## monoclinic HfO2, Pb_{Hf}, charge -1, spin 1/2, about C1 symmetry, nucleus: O with 2 Hf at 2.02 to 2.04 Å and 1 Pb at 2.29 Å, 2.29 Å from the atom with the most spin
DD-PBE0 on HSE06 geometries results
remark: this charge is never the stable one
isotropic hyperfine parameter a for ¹⁷O: -22.9 MHz
¹⁷O dipolar hyperfine coupling T (A∥ = a_iso + 2T): -10.2 MHz
electric quadrupole interaction constant eQV_zz/h of O-17: 1.24 MHz
local spin population from Voronoi analysis: 0.062 electrons

## monoclinic ZrO2 (P21/c), Mn_{Zr}, charge -2, spin 5/2, about C1 symmetry, nucleus: O with 2 Zr at 1.98 to 2.07 Å and 1 Mn at 2.12 Å, 2.12 Å from the atom with the most spin
DD-PBE0 on HSE06 geometries results
isotropic hyperfine parameter a for ¹⁷O: -7.50 MHz
¹⁷O dipolar hyperfine coupling T (A∥ = a_iso + 2T): -0.97 MHz
electric quadrupole interaction constant eQV_zz/h of O-17: -0.75 MHz
local spin population from Voronoi analysis: 0.048 electrons

## sapphire (Al2O3), S_{O}, charge +1, spin 1/2, about C2 symmetry, nucleus: O with 4 Al at 1.87 to 2.07 Å, 2.69 Å from the atom with the most spin, mean of 2 alike
r2SCAN on HSE06 geometries results
remark: this charge is never the stable one; in a test radical the isotropic part was over 25% off the all-electron value
isotropic hyperfine parameter a for ¹⁷O: -28.5 MHz
¹⁷O dipolar hyperfine coupling T (A∥ = a_iso + 2T): -14.7 MHz

## HfZrO4 (Pc), Sr_{Hf}–La_{Zr}, polar orthorhombic phase, Hf and Zr in alternate (001) planes, charge 0, spin 1/2, about C1 symmetry, nucleus: O with 2 Zr at 2.06 to 2.13 Å and 1 Hf at 2.15 Å, 2.75 Å from the atom with the most spin
r2SCAN on HSE06 geometries results
remark: the defect's images may have set the spin's place; in a test radical the isotropic part was over 25% off the all-electron value
isotropic hyperfine parameter a for ¹⁷O: -5.74 MHz
¹⁷O dipolar hyperfine coupling T (A∥ = a_iso + 2T): -5.83 MHz

## β-Ga2O3, Cl_{O}–Ca_{Ga}, charge +1, spin 1/2, on the O site with 3 Ga at a mean 1.91 Å and the Ga site with 6 O at a mean 2.00 Å, about C1 symmetry, nucleus: O with 3 Ga at 1.83 to 1.95 Å, 2.97 Å from the atom with the most spin
DD-PBE0 on HSE06 geometries results
isotropic hyperfine parameter a for ¹⁷O: -4.93 MHz
¹⁷O dipolar hyperfine coupling T (A∥ = a_iso + 2T): -4.46 MHz
electric quadrupole interaction constant eQV_zz/h of O-17: 4.71 MHz
local spin population from Voronoi analysis: 0.023 electrons

## ZrSiO4 (I41/amd), H_{i}, charge 0, spin 1/2, about C1 symmetry, nucleus: O with 1 Si at 1.64 Å and 2 Zr at 2.19 to 2.31 Å, 4.02 Å from the atom with the most spin
r2SCAN on HSE06 geometries results
remark: this charge is never the stable one; in a test radical the isotropic part was over 25% off the all-electron value
isotropic hyperfine parameter a for ¹⁷O: -4.93 MHz
¹⁷O dipolar hyperfine coupling T (A∥ = a_iso + 2T): -0.22 MHz

## MgO (Fm-3m), B on Mg's site next to Li on Mg's site, charge +1, spin 1/2, about Cs symmetry, nucleus: O with 5 Mg at 2.01 to 2.06 Å, 3.07 Å from the atom with the most spin, mean of 2 alike
r2SCAN on HSE06 geometries results
remark: HSE06, which gave the structure, may spread the hole too far; in a test radical the isotropic part was over 25% off the all-electron value
isotropic hyperfine parameter a for ¹⁷O: -7.14 MHz
¹⁷O dipolar hyperfine coupling T (A∥ = a_iso + 2T): -10.2 MHz

## A-La2O3, Zr_{La}–Hf_{La}, charge +1, spin 1/2, about Cs symmetry, nucleus: O with 1 Zr at 2.05 Å and 3 La at 2.44 to 2.80 Å, part of the defect, 2.05 Å from the atom with the most spin
PBEsol on HSE06 geometries results
remark: this charge is never the stable one
isotropic hyperfine parameter a for ¹⁷O: -9.34 MHz
¹⁷O dipolar hyperfine coupling T (A∥ = a_iso + 2T): -1.40 MHz
electric quadrupole interaction constant eQV_zz/h of O-17: 0.81 MHz
local spin population from Voronoi analysis: 0.015 electrons

## hexagonal GeO2, Y_{Ge}–Y_{Ge}, charge -1, spin 1/2, about C1 symmetry, nucleus: O with 2 Ge at 1.77 to 1.93 Å and 1 Y at 2.37 Å, part of the defect, 2.42 Å from the atom with the most spin
HSE06 results
remark: this charge is never the stable one
isotropic hyperfine parameter a for ¹⁷O: -8.29 MHz
¹⁷O dipolar hyperfine coupling T (A∥ = a_iso + 2T): -9.98 MHz
local spin population from Voronoi analysis: 0.051 electrons
s contribution to the site's PAW-sphere spin magnetisation: 0.001 electrons
p contribution to the site's PAW-sphere spin magnetisation: 0.046 electrons

## HfSiO4 (I41/amd), Cu on Hf's site, charge -2, spin 1/2, about C2v symmetry, nucleus: O with 1 Si at 1.63 Å and 2 Hf at 2.10 to 2.31 Å, 4.52 Å from the atom with the most spin, mean of 2 alike
DD-PBE0 on HSE06 geometries results
isotropic hyperfine parameter a for ¹⁷O: -1.68 MHz
¹⁷O dipolar hyperfine coupling T (A∥ = a_iso + 2T): -0.56 MHz
electric quadrupole interaction constant eQV_zz/h of O-17: -2.99 MHz
local spin population from Voronoi analysis: 0.003 electrons

## low quartz (SiO2), H_{i}–S_{O}, charge 0, spin 1/2, about C1 symmetry, nucleus: O with 2 Si at 1.61 Å, 2.45 Å from the atom with the most spin
r2SCAN on HSE06 geometries results
remark: this charge is never the stable one; in a test radical the isotropic part was over 25% off the all-electron value
isotropic hyperfine parameter a for ¹⁷O: -5.98 MHz
¹⁷O dipolar hyperfine coupling T (A∥ = a_iso + 2T): -2.49 MHz

## tetragonal SrTiO3 (I4/mcm), W on Ti's site, charge +1, spin 1/2, about C1 symmetry, nucleus: O with 1 W at 1.94 Å, 1 Ti at 2.03 Å and 2 Sr at 2.73 to 2.77 Å, 1.94 Å from the atom with the most spin
r2SCAN on HSE06 geometries results
remark: some of the distortion may be the host's own; in a test radical the isotropic part was over 25% off the all-electron value
isotropic hyperfine parameter a for ¹⁷O: -1.19 MHz
¹⁷O dipolar hyperfine coupling T (A∥ = a_iso + 2T): -3.27 MHz

## C-type Y2O3, H_{i}–Si_{Y}, charge +1, spin 1/2, on the Y site with 6 O at a mean 2.28 Å, about C1 symmetry, nucleus: O with 1 H at 1.00 Å and 3 Y at 2.26 to 2.37 Å, 3.1 Å from the atom with the most spin
PBEsol on HSE06 geometries results
remark: this charge is never the stable one
isotropic hyperfine parameter a for ¹⁷O: -65.7 MHz
¹⁷O dipolar hyperfine coupling T (A∥ = a_iso + 2T): -14.0 MHz
electric quadrupole interaction constant eQV_zz/h of O-17: -6.21 MHz
local spin population from Voronoi analysis: 0.082 electrons

## ZnO, Mn_{Zn}, charge 0, spin 5/2, about C3v symmetry, nucleus: O with 4 Zn at 1.97 to 1.99 Å, 3.21 Å from the atom with the most spin
HSE06 results
isotropic hyperfine parameter a for ¹⁷O: -0.59 MHz
¹⁷O dipolar hyperfine coupling T (A∥ = a_iso + 2T): -0.39 MHz
electric quadrupole interaction constant eQV_zz/h of O-17: 0.12 MHz
local spin population from Voronoi analysis: 0.005 electrons
p contribution to the site's PAW-sphere spin magnetisation: 0.002 electrons

## Si2N2O (Cmc21), Sc on Si's site, charge +1, spin 1, about C1 symmetry, nucleus: O with 2 Si at 1.61 to 1.64 Å, 2.64 Å from the atom with the most spin
r2SCAN on HSE06 geometries results
remark: in a test radical the isotropic part was over 25% off the all-electron value
isotropic hyperfine parameter a for ¹⁷O: -6.13 MHz
¹⁷O dipolar hyperfine coupling T (A∥ = a_iso + 2T): -2.63 MHz